Computed values

RhNbP (Pnma, orthorhombic), r2SCAN-relaxed structure, b < a < c by r2SCAN -> product ρλ of resistivity and mean free path (constant mean free path, along a) 18.0 ×10⁻¹⁶ Ω m², product ρλ of resistivity and mean free path (constant mean free path, along b) 13.8 ×10⁻¹⁶ Ω m², product ρλ of resistivity and mean free path (constant mean free path, along c) 17.9 ×10⁻¹⁶ Ω m², product ρλ of resistivity and mean free path (constant mean free path, from the conductivity's mean over directions) 16.3 ×10⁻¹⁶ Ω m²